Ru(0001) on an anatase-type TiO2(101) substrate by r2SCAN+rVV10 → spacing 1.75 Å
Ir(111) on LiYF4(112) (scheelite structure) by r2SCAN+rVV10 → spacing 2.17 Å
Cd(0001) on an anatase-type TiO2(101) substrate by r2SCAN+rVV10 → spacing 2.56 Å
Ag(111) on a Nb2O5(110) substrate by r2SCAN+rVV10 → spacing 2.25 Å
Al3Sc(111) on a 4H-type SiC(11−20) substrate by r2SCAN+rVV10 → spacing 1.98 Å
TiN(001) on an AlN(10−10) substrate by r2SCAN+rVV10 → spacing 2.16 Å
Cu(111) on a NbN(110) substrate by r2SCAN+rVV10 → spacing 2.16 Å
Rh(001) on a Sr2TiO4(001) substrate by r2SCAN+rVV10 → spacing 2.33 Å
Tl(0001) on an YPO4(100) substrate by r2SCAN+rVV10 → spacing 2.38 Å
Os(0001) on a Si-terminated La2SiO5(010) substrate by r2SCAN+rVV10 → spacing 2.07 Å
Sr(001) on a diamond-type C(110) substrate by r2SCAN+rVV10 → spacing 2.00 Å
Cr(110) on a graphite-type C(0001) substrate by r2SCAN+rVV10 → spacing 2.21 Å
Ir(111) on a ZnTiO3(10−14) substrate by r2SCAN+rVV10 → spacing 1.58 Å
Ir(111) on Ta-ended TaB2(0001) (aluminium diboride structure) by r2SCAN+rVV10 → spacing 2.24 Å
Ni(001) on a Li-terminated LiAlO2(101) substrate by r2SCAN+rVV10 → spacing 1.59 Å
TiAl(101) on NbN(001) (rock salt structure) by r2SCAN+rVV10 → spacing 1.95 Å
Au(001) on a B2O3(01−11) substrate by r2SCAN+rVV10 → spacing 2.71 Å
Al(001) on a BeO(10−10) substrate by r2SCAN+rVV10 → spacing 2.32 Å
Zn(0001) on GaN(10−10) (wurtzite structure) by r2SCAN+rVV10 → spacing 2.31 Å
Ag(001) on a MgF2(110) substrate by r2SCAN+rVV10 → spacing 2.21 Å
Ru(0001) on a CaWO4(001) substrate by r2SCAN+rVV10 → spacing 1.80 Å
Ag(001) on a Ta2O5(111) substrate by r2SCAN+rVV10 → spacing 2.04 Å
Pt(111) on a WSi-terminated W5Si3(110) substrate by r2SCAN+rVV10 → spacing 1.78 Å
Cu(001) on Zr-ended CaZrO3(010) (orthorhombic perovskite structure) by r2SCAN+rVV10 → spacing 1.88 Å
Pd(111) on a tetragonal zirconia-type HfO2(001) substrate by r2SCAN+rVV10 → spacing 2.01 Å
Nb(110) on a Pb-terminated PbTiO3(100) substrate by r2SCAN+rVV10 → spacing 2.32 Å
In(101) on a baddeleyite-type HfO2(111) substrate by r2SCAN+rVV10 → spacing 2.22 Å
Sn(100) on a LaAlO3(11−20) substrate by r2SCAN+rVV10 → spacing 2.19 Å
Ir(001) on a LaScO3(100) substrate by r2SCAN+rVV10 → spacing 1.58 Å
Mo(110) on a SrHfO3(001) substrate by r2SCAN+rVV10 → spacing 1.45 Å
Ag(111) on a BP(110) substrate by r2SCAN+rVV10 → spacing 2.11 Å
Al3Sc(111) on Ta-ended TaN(0001) (ε-TaN structure) by r2SCAN+rVV10 → spacing 2.12 Å